Ni9Al2Si [P4/mmm], at p = 1.5 GPa by MACE-MPA-0 (machine-learned potential) -> V/N 11.0 Å^3/atom
InGa3AsSb3 [Pmm2] by r2SCAN meta-GGA -> enthalpy of formation -0.24 eV/atom
CsRbPdSe2 [C2/m], C2/m-ordered, unlike-pair fraction 43% by r2SCAN meta-GGA -> relative energy vs. the C2/m ordering with 71% heteroatomic pairs -3.402 meV/atom
Y4N2STeSe [P-1], P-1 order with 60% unlike pairs by DFT-LDA (remark: doubtful: it includes the strain energy of another functional's geometry) -> enthalpy of formation -2.10 eV/atom
AcCd2BiO6 [R3], R3-ordered, unlike-pair fraction 62% by B1WC (remark: doubtful: it includes the strain energy of another functional's geometry) -> relative energy vs. the R3 ordering with 71% heteroatomic pairs -1.636 meV/atom
NiSeO4 [Cmcm] by r2SCAN meta-GGA (remark: not the ground state) -> max. atomic spin moment ms 1.709 μ_B
HfSi6C7 [Imm2] by GW (G0W0 from PBEsol) -> calculated smallest valence-to-conduction band gap at the same k-point 1.484 eV
CaSbS3 [R-3] by DFT-LDA -> directional harmonic mean hole mass ⟨1/mh*⟩⁻¹ 1.520 m_0
BaAl2SnO6 [P4/mmm] by SevenNet-0 (machine-learned potential) (remark: without LO-TO splitting) -> ω_max(Γ) 775 1/cm
GaAlBP3 [Imm2] by r2SCAN meta-GGA -> calculated band gap Eg 1.05 eV
MgHgS2 [Cm] by DFT (PBEsol) -> V/N 23.9 Å^3/atom
TlH2N [P21/m], +1.5% biaxial strain in the (001) plane by rev-vdW-DF2 (remark: doubtful: a label or description may not fit the structure that was computed) -> CBM effective mass 0.35 m_0
KV2Br6 [P-31m], nonmagnetic calculation by DFT (PBEsol) -> average DOS within approximately ±0.4 eV of the Fermi level 1.112 states/eV per atom, energy relative to the ferromagnetically initialized configuration 860.8 meV per V atom
Tm2PdPtBi2 [P-4m2] by PET-OMat-S (machine-learned potential) -> G_Hill 41.38 GPa, Hill Young's modulus EH 106.7 GPa, C11 142.1 GPa, C12 51.64 GPa, C13 60.60 GPa, C33 131.9 GPa
MgTiBr6 [R-3] by vdW-DF3-opt1 -> enthalpy of formation -1.55 eV/atom
MgCd6Se5Te2 [R3m] by HSE06 hybrid DFT -> calculated band gap Eg 0.97 eV